Simulation summary

| Compound | Symmetry | System | Functional | Result |
|---|---|---|---|---|
| Ba6IrCu | R-3 | - | r2SCAN meta-GGA | log moment slope with log volume -0.87; hydrostatic bulk modulus 12.1 GPa |
| CmNi$_{2}$Pt$_{3}$ | P6/mmm | - | r2SCAN meta-GGA | colour CIELAB (L*) 82; colour CIELAB (a*) 1; colour CIELAB (b*) 2; colour CIELAB (C*) 2 |
| Ta$_{4}$Nb$_{3}$Au$_{2}$ | C2/m | - | r2SCAN meta-GGA | states at the Fermi level per eV per atom of its element (Ta 5d) 0.79; states at the Fermi level per eV per atom of its element (Nb 4d) 0.96; states at the Fermi level per eV per atom of its element (Au 5d) 0.20 |
| Y2Ru2Sn | Immm | 119Sn Mössbauer spectrum | r2SCAN meta-GGA | isomer shift against CaSnO3 or SnO2 (Sn) 1.66 mm/s; quadrupole splitting (Sn) -1.57 mm/s; field gradient Vzz (Sn) 17.1 ×10²¹ V/m²; field gradient's asymmetry (Sn) 0.82 |